Simulation summary

With r²SCAN, we obtain for AlTi5 (Cmmm) (biaxially strained by +1.6% in the (001) plane, cell otherwise fixed) a mean distance to the nearest neighbour of 2.894 Å, a shortest distance from Ti to its first shell of neighbours of 2.894 Å and a longest distance from Ti to its first shell of neighbours of 2.946 Å.
Calculations on PdPt6Fe5 (Cmmm) (magnetic moments reversed on every other (100) plane) with r²SCAN yield a net magnetic moment of 0.0 μB per atom.